r²SCAN predicts that LaMn2AsN (Cmcm) has a net magnetization of 0.00 Bohr magnetons per atom.